Computed values

| crystal | symmetry | method | result |
|---|---|---|---|
| BaCu₂Sb₄ | Fddd | r2SCAN+rVV10 | L* value 74; CIELAB red-green coordinate a* -2; color parameter b* 1; C* value in CIELAB color space 2 |
| AcCoIrO₆ | P312 | r2SCAN+U | compression modulus 147 GPa |
| Cl₄PbZn | I4₁/amd | r2SCAN with spin–orbit coupling | energy separation of the spin-split valence bands 0.00 meV; valence-band linear Rashba/Dresselhaus spin-splitting coefficient 0.00 eV Å; spin-splitting energy ΔE (CB) 0.00 meV; spin-splitting parameter α of the conduction band 0.00 eV Å |
| Cu₃N₃Sc₂Ti₄ | C2/c | r²SCAN | first-neighbor distance r(Ti–N) 2.03 angstrom; first-neighbor distance r(Sc–N) 2.28 angstrom; nearest-neighbour Cu–Cu distance 2.61 angstrom |